Calculated properties

Fe3Ni3Sb4 (space group Pm) by r²SCAN+rVV10 → formation enthalpy -0.15 eV per atom
Li4Y3InF16 (space group P-4) by r²SCAN → formation enthalpy -3.78 eV per atom
Cu2MoO6 (space group Pbcn) by r²SCAN+rVV10 → formation enthalpy -1.21 eV per atom
AlGeBi (space group Pm) by r²SCAN+rVV10 → formation enthalpy 0.07 eV per atom
La3AuO6 (space group P21/c) by r²SCAN → formation enthalpy -2.80 eV per atom
LiY2VN4 (space group P2_1), nonmagnetic calculation by r²SCAN → formation enthalpy -1.38 eV per atom
Cr3BeP2 (space group Pmc2_1) by r²SCAN → formation enthalpy -0.38 eV per atom
KOsBeH7 (space group C222_1) by r²SCAN → formation enthalpy -0.25 eV per atom
Sc6Ni12Cu6Ga14Ge (space group Pm-3) by r²SCAN → formation enthalpy -0.50 eV per atom
ScGe3 (space group Cmmm) by r²SCAN → formation enthalpy -0.38 eV per atom
Y5SiP3 (space group R3m) by HSE06 → formation enthalpy -1.35 eV per atom
NbNi3Se5 (space group Cm) by r²SCAN+rVV10 → formation enthalpy -0.55 eV per atom